DFT-r2SCAN predicts that ScAlRh$_2$ (space group Fm-3m) (in the unit cell of ScZrRh$_2$) has a lowest zone-center optical phonon frequency (negative if imaginary) of 133.4 cm-1.

DFT-r2SCAN gives BaCa3Zn2 (space group P4mm) a lowest zone-center optical phonon frequency (negative if imaginary) of 41.04 cm-1.

SevenNet-0 (machine-learned potential) gives FeRu3Al4 (space group P4/mmm) a lowest zone-center optical phonon frequency (negative if imaginary) of 79.38 cm-1.

DFT-PBEsol predicts that PdTl$_2$F$_6$ (space group Fm-3m) (uniaxial [110] strain of -2.25%, laterally clamped) has a lowest zone-center optical phonon frequency (negative if imaginary) of 41.28 cm-1, an average ε$_∞$ of 3.200 and a directionally averaged long-wavelength refractive index of 1.789.

PET-MAD-S 1.6 (machine-learned potential) predicts that ordered Ca$_2$ZnSb$_{0.5}$As$_{0.5}$Bi (space group Cm) has a lowest zone-center optical phonon frequency (negative if imaginary) of 47.27 cm-1.

DFT-r2SCAN gives Ir$_2$Cu$_5$ (space group C2/m) a lowest zone-center optical phonon frequency (negative if imaginary) of 98.33 cm-1.

PET-MAD-S 1.6 (machine-learned potential) predicts that CdCu4S4Se (space group R3m) has a lowest zone-center optical phonon frequency (negative if imaginary) of 30.00 cm-1.

DFT-PBEsol predicts that Ga$_2$AlP$_2$As (space group Imm2) has a lowest zone-center optical phonon frequency (negative if imaginary) of 92.88 cm-1, an average ε$_∞$ of 10.45, an orientation-averaged phonon thermal conductivity at room temperature of 36.57 W m-1 K-1, a mean phonon thermal conductivity κ$_{ph}$ at room temperature, excluding phonon-isotope scattering of 37.40 W m-1 K-1 and a directionally averaged long-wavelength refractive index of 3.233.